## O-deficient site (V_O) with 2 H added, close to the a-SiO2/a-InGaZnO4 interface, 0.8 Å into the amorphous InGaZnO4 from interface 1
TASK results
remark: one site in one model; shallow levels aren't counted; the passivant doesn't stay bonded at the defect; includes a wider rearrangement of the stack; its depth differs with its charge
stable charge state at the a-InGaZnO4 VBM: 4 e
charge state of lowest formation energy at the conduction band minimum of amorphous InGaZnO4: 2 e